Calculated properties

GGA-PBEsol gives Cd2BiSbGa2S8 [C2] a mean Bi–neighbor distance (4 nearest neighbors) of 2.703 Å and a mean Sb–neighbor distance (4 nearest neighbors) of 2.655 Å.
GGA-PBEsol gives Ni4Bi3AsP4 [P1] a mean Bi–neighbor distance (4 nearest neighbors) of 2.656 Å.
GGA-PBE gives BiNa2SbO4 [C2] a mean Bi–neighbor distance (4 nearest neighbors) of 2.249 Å and a mean Sb–neighbor distance (4 nearest neighbors) of 2.121 Å.